Calculated properties

Calculations on the (11-20) surface of SrLaPd2As2 (P-3m1) (8.6 Å film) with HSE06 yield a calculated energy band gap of 0.00 eV.